First-principles data

r²SCAN on r²SCAN+rVV10 geometries run on bare Ru(0001) slab, surface Ru atom (bonded to 9 Ru, and to 2 C of the adsorbate; level with the adsorbate-free surface's top heavy atom; one of 2 alike) beside intact adsorbed MgCp2, adsorbate coverage of 0.99 per nm² (remark: partly dissociated, with a bond stretched by over 18%) finished: ground-state QTAIM charge of Ru = 0.09 e, q_Bader(Ru) with the core hole (hole charge included) = -0.20 e
harmonic transition-state theory on RPBE//rev-vdW-DF2 run on the reaction Al(CH3CH(CH2)CH3)3F* → Al(CH3CH(CH2)CH3)2F* + CH3CH(CH2)CH3* on Al-terminated Al3Ti(110) (remark: an earlier saddle may be higher; only an estimate, as no saddle converged) finished: log10 k_fwd (s⁻¹) at 200 °C = 9.4, log10 k_fwd (s⁻¹) at 300 °C = 10.1, log10 k_fwd (s⁻¹) at 400 °C = 10.6, log10 of the reverse rate constant in s⁻¹ at 300 °C, per site at unit coverages = 8.0
transition-state theory on optB88-vdW//r²SCAN+rVV10 run on H-passivated Si(100)-2×1 with each dimer atom bonded to one H, SiH3(NSi2H6) adsorbed, A = 1.18 nm², P = 10 Pa (remark: not checked against measurements) finished: log10 of the equilibrium site occupancy (fraction of sites) by the intact molecule at 250 °C, neglecting reactions = -8.1
transition-state theory on HSE06-D3(BJ)//r²SCAN+rVV10 run on a-HfO2 slab with 6.7 surface OH per nm², reaction [C4H9S]* + Hf(NEtMe)4 → NEtMe* + [C4H9S]Hf(NEtMe)3 (Hf(NEtMe)4 = tetrakis(ethylmethylamido)hafnium) at a full inhibitor layer of butanethiol (bound by BuSH + OH* → C4H9S* + H2O; 3.3 per nm²), A = 1.19 nm², P = 10 Pa (remark: not checked against measurements; from a constrained structure, not a true saddle; one patch of a glass that a learned potential made; with estimated vibrations) finished: log10 of net reaction events per site per second at 150 °C, disregarding competing reactions = -11.2, log10 of net reaction events per site per second at 250 °C, disregarding competing reactions = -10.4, log10 of net reaction events per site per second at 350 °C, disregarding competing reactions = -9.9